Simulation summary

MACE-MPA-0 (machine-learned potential) predicts that As2 Mg1 S6 (C2/m) has a shear modulus (Hill average) of 10.63 GPa, a Young's modulus (Hill average) of 26.24 GPa, a Poisson's ratio (Hill average) of 0.234, a longitudinal speed of sound in a polycrystal of 3.250 km/s, a transverse speed of sound in a polycrystal of 1.915 km/s and an elastic Debye temperature of 221.1 K.